| Crystal | Symmetry | Case | Theory | Remark | Result |
|---|---|---|---|---|---|
| Mo | Im-3m | substitutional Al-Ti pair (both on Mo sites), 108-site supercell | r²SCAN | this method missed its lab check on indium's pairs in Cu and Ag | binding energy (of the most stable configuration found, positive if they attract) -0.019 eV |
| Ru | P63/mmc | Cu-F pair (Cu on Ru's site and F off-centre on a vacant Ru site), 96-site supercell, 2.23 Å apart, on lattice sites 2.65 Å apart, sharing 2 host neighbours, F beside 2 Ru | r²SCAN | this method missed its lab check on indium's pairs in Cu and Ag; may include binding to the vacancy beside F | binding energy (positive if they attract) 0.511 eV |